When a vacuum-separated HfO2 (100) slab containing 3 cation planes and constructed from the non-centrosymmetric orthorhombic structure (space group Pca2_1) (bulk polarization along c, pristine surfaces) is calculated with HSE06 on r²SCAN+rVV10 geometries (remark: not checked against measurements), the parent-crystal ΔE vs. bulk monoclinic (P21/c) is 72.4 meV per cation.